First-principles data

PBEsol predicts that Ca4ZnTe4S (space group Immm) has an effective mass of electrons of 0.89 m_0. GFN1-xTB (tight binding) gives brookite titanium dioxide (space group Pbca, No. 61) (+5.4% shear strain between [001] and [100]) (remark: doubtful) an effective mass of electrons of 2.93 m_0. As measured, unstrained TiO2 (anatase, I41/amd) has an electron mass of 1 m_e (single crystal). vdW-DF3-opt1 predicts that C₄H₃F₂N (space group Pbca, No. 61) has an effective mass of electrons of 0.66 m_0. SCAN+rVV10 gives Li2HgSiSe4 (space group Ama2) an effective mass of electrons of 0.14 m_0. r2SCAN predicts that Cl₆GeMn₂ (space group C2/m, No. 12) (on the lattice of Mn2GeBr6) (remark: doubtful) has an effective mass of electrons of 2.43 m_0. revTPSS gives BaMo₂O₈Pb (space group I4̄, No. 82) an effective mass of electrons of 1.25 m_0. HSE06+D3 predicts that ICl3 (space group P-1) has an effective mass of electrons of 0.71 m_0. vdW-DF gives carbon disulfide (space group P4₂/mnm, No. 136) (+2.25% biaxial strain in the (001) plane) (remark: doubtful) an effective mass of electrons of 1.72 m_0. r2SCAN+D3(BJ) predicts that SiH3F (space group P21/c) (remark: doubtful) has an effective mass of electrons of 0.90 m_0. LDA predicts that Hf2GeSiO8 (space group P-4m2) (+0.5% biaxial strain in the (001) plane) has an effective mass of electrons of 0.61 m_0. MGGAC gives C₅₁H₃₃Cl₃O₄S₄ (space group P1, No. 1) an effective mass of electrons of 5.85 m_0. PBEsol predicts that HgMg₃Se₃Te (space group Ima2, No. 46) has an effective mass of electrons of 0.13 m_0. r2SCAN gives calcium orthovanadate (space group C2, No. 5) (on the lattice of Sr3V2O8) an effective mass of electrons of 2.67 m_0. r2SCAN predicts that MgSe₂Te₃Zn₄ (space group R3m, No. 160) has an effective mass of electrons of 0.14 m_0. r2SCAN+rVV10 predicts that Ge4SeTe3 (space group Pm) (+0.8% uniaxial strain along [100]) (remark: doubtful: the gap is so narrow that the bands may be inverted) has an effective mass of electrons of 0.29 m_0. mBJ gives Ba3MgTa2O9 (space group P-3m1) an effective mass of electrons of 0.85 m_0. optB88-vdW gives C₇H₆FN₃O₄S₂ (space group P1, No. 1) (+2.4% biaxial strain in the (001) plane) (remark: doubtful) an effective mass of electrons of 8.79 m_0. r2SCAN gives BrCl₁₄P₃ (space group I4/m, No. 87) an effective mass of electrons of 0.83 m_0. BLYP predicts that BaO₈V₂Zr (space group P3̄m1, No. 164) has an effective mass of electrons of 1.12 m_0. r2SCAN+D3(BJ) predicts that Bi4As2Se3 (space group P-3m1) has an effective mass of electrons of 0.11 m_0. revTPSS gives Mg₂O₆TiZr (space group P4/mmm, No. 123) an effective mass of electrons of 0.27 m_0. rev-vdW-DF2 predicts that Ge₅Se₈Sn₃ (space group P1, No. 1) has an effective mass of electrons of 0.24 m_0. r2SCAN+SOC gives Li2AlH5 (space group P4/mmm) an effective mass of electrons of 0.64 m_0. PBEsol gives pyrochlore-type lanthanum zirconate (+1.2% biaxial strain in the (111) plane) an effective mass of electrons of 0.98 m_0.